Computed values

N vacancy near the interface of SiO2 on Si3N4 (model 2), 3-coordinated site (all Si) in amorphous Si3N4, 4.9 Å away from interface 2 by r2SCAN (remark: one site in one model; a metastable level in HSE06; the glass itself may hold the carrier; not converged with the cell's size; the same calculation in HSE06 missed its lab check) -> Fermi level above the amorphous Si3N4 VBM at which charge states -1 and -2 have equal formation energy 3.37 eV, Fermi level above the amorphous Si3N4 VBM at which charge states -2 and -3 have equal formation energy 2.59 eV